Computed values

HSE06+D3 gives emplectite (BiCuS2) a net magnetic moment μ of 0.00 μB per atom. r2SCAN predicts that LiMoF4 (space group I41md) has an average volume per atom of 11.9 Å³/atom.